Compound, Space group, Case, Functional, Remark, Result
rhombohedral LaGaO₃, R-3c, "Ru_Ga center, 1 in every 8 substituted", DFT (r2SCAN), -, total spin magnetic moment of the cell 1 μB; maximum spin magnetic moment on a single atom 0.669 μB
Ta₄Nb₂TiC₇, Cm, -, DFT (LDA), -, density of states within about 0.4 eV of the Fermi energy 0.352 states/eV per atom
Cr₂Te₂BrI, Pmm2, "freestanding sheet, layer number N = 1", DFT (LDA), -, net magnetic moment μ 1.0 Bohr magnetons per atom
Ti₂VSi₃, Amm2, -, HISS, -, density of states within about 0.2 eV of the Fermi energy 0.296 states/eV per atom
IrAu8, I4/mmm, -, hybrid DFT (HSE06), doubtful: it includes the strain energy of another functional's geometry, enthalpy of formation 0.2 eV atom⁻¹
Ta2W2Ru, I4/mmm, "Fe substituting for Ru, 1 in 5", DFT (r2SCAN), -, density of states within about 0.4 eV of the Fermi energy 0.466 states/eV per atom; spin polarization near the Fermi level 8.45 %; total spin magnetic moment of the cell 1.897 μB; maximum spin magnetic moment on a single atom 2.215 μB
HfZr₄C₄N(110) slab, I4/mmm, thickness t = 7.0 Å, HSEsol, -, calculated band gap E_g 0.0 eV
Y5FeTe4, I4/m, -, DFT (r2SCAN), -, a 9.676 angstrom; lattice parameter c 6.115 angstrom; density 5.863 g cm⁻³; average distance from each atom to its closest neighbor 2.811 angstrom; average distance d_avg from Fe to the 4 nearest atoms 2.535 angstrom
FeCo3Si4, R3, "As substituting for Si (next to 6 Co, 1 Fe and 6 Si), 1 in 16", DFT-PBEsol, -, substitution energy 1.3 eV
Ti₃GaAl₂, -, "(100) thin film, approximately 8 Å in thickness, {112}-oriented with respect to the parent tetragonal axes", DFT-PBEsol, -, density of states within about 0.2 eV of the Fermi energy 1.226 states/eV per atom
HgZn₃S₃Te(11-20) slab, P3m1, thickness t = 4.0 Å, DFT (r2SCAN), -, γ_surf 0.2 J/m2
MgZr₂In, I4/mmm, -, PET-OMat-S (machine-learned potential), without LO-TO splitting, highest optical phonon frequency at Γ 261 cm⁻¹